Computed values

FeSi₂C₆P₆ in P-31m by HSE06 -> calculated E_g (direct) 0.917 eV
Ta₂HgO₆ in P4₂/mnm by N12-SX -> calculated E_g (direct) 3.954 eV
Bi₂GeO₅ in Cmc2₁, biaxial ε_∥ = +1%, (100) plane by TM -> calculated E_g (direct) 2.580 eV; vs expt.: Bi2GeO5 (orthorhombic, Cmc21): optical gap = 3.35 eV (powder, nanostructure, from absorption edge near 370 nm, nanosheet microflowers, UV-vis diffuse reflectance)
Bi₄Cu₂Mg₂Ba₃ in P-3m1, biaxial ε_∥ = +1%, (0001) plane by r²SCAN (remark: doubtful: the gap is so narrow that the bands may be crossed or inverted) -> calculated E_g (direct) 0.120 eV
ordered Si₀.₅Ge₀.₅ in P3m1 by BEEF-vdW -> calculated E_g (direct) 0.697 eV
C₆H₅I₂N in P2₁2₁2₁ by rVV10 -> calculated E_g (direct) 2.590 eV
C₂H₇N₃S₂ in P-1, 2 GPa by PBEsol+D3 -> calculated E_g (direct) 1.329 eV
RuAsSe in P2₁, biaxial ε_∥ = +1%, (001) plane by HSE06 -> calculated E_g (direct) 1.915 eV, strain energy E_s 3.745 meV atom⁻¹, mean biaxial stress (tension positive) 3.550 GPa
HfSi5N8 in I-4 by HSE06 -> calculated E_g (direct) 4.843 eV
ZnCd₅S₃Se₃ in P3m1, biaxial ε_∥ = -1.5%, (10-10) plane by PBEsol -> calculated E_g (direct) 0.614 eV
C₁₀H₂₄P₂O₄ in C2/m, [001] axis strained uniaxially by -1% by HSE06+D3(BJ) -> calculated E_g (direct) 5.088 eV
Ca2TiO4 in P4122, +1.5% uniaxial strain along [001], other dimensions held by r²SCAN -> calculated E_g (direct) 3.670 eV
In2GaSe2S in P3m1 by HSE06+D3 -> calculated E_g (direct) 1.467 eV, hole effective mass (harmonic mean over directions) 0.373 m0
LiYBr4 in P2/m, +2% uniaxial strain along [010] by HSE06+D3 -> calculated E_g (direct) 4.367 eV, strain energy E_s 1.391 meV atom⁻¹, applied uniaxial stress (σ > 0 for tension) 0.737 GPa
Ga₅PAs₃Sb in Imm2 by HSE06 -> calculated E_g (direct) 1.077 eV, hole effective mass (harmonic mean over directions) 0.145 m0
YNaGe2S4 in P2/m by HSE06 -> calculated E_g (direct) 1.807 eV